Calculated properties

r2SCAN meta-GGA gives an O atom (bonded to 3 In and 1 Ga; 3.00 Å from the defect) at interstitial H (charge -1; as H on metal; nearest metals In at 1.8 Å, In at 2.2 Å, In at 2.5 Å, In at 3.0 Å and In at 3.2 Å) in a-InGaO (In:Ga = 2:1) (remark: such values missed their lab check; a learned potential made the glass; usually not the lowest form at this charge; includes a lasting rearrangement of the glass) a quadrupole coupling C_Q of ¹⁷O of 2.26 MHz and a field-gradient asymmetry η of 0.70.
r2SCAN + Boltzmann transport with a constant mean free path gives Zr₃O in #182 (r²SCAN geometry) (remark: this method missed its lab check; a component's sign depends on the scattering that is assumed; so anisotropic that a polycrystal's value can lie far from the mean) an ordinary weak-field Hall coefficient at 295 K (negative if electron-like) (field along a) of -2.04 ×10⁻¹⁰ m³/C, an ordinary weak-field Hall coefficient at 295 K (negative if electron-like) (field along c) of 11.1 ×10⁻¹⁰ m³/C and an ordinary weak-field Hall coefficient at 295 K (negative if electron-like) (averaged over directions) of 2.33 ×10⁻¹⁰ m³/C.
DD-RSH-CAM predicts that Zr replacing Mg (Zr_Mg) in rutile MgF₂ has a distance from the Zr atom to its nearest neighbour, F (charge -2) of 2.22 Å and a displacement of the Zr atom from the lattice site (charge -2) of 0.41 Å.
HSE06 hybrid DFT predicts that a vacant O site near the interface of SiO₂ on both polar faces of GaN (2.5 Å deep in a-SiO₂ on Ga-face GaN (0001), interface 1, 2 Si neighbours) (remark: one site in one model; the defect moves or rebonds away from this site; a charge may be bound only by the small cell) has a net spin moment (charge state +2) of 0.00 μB and a shortest distance across the vacancy, Si-Si (charge state +2) of 4.31 Å.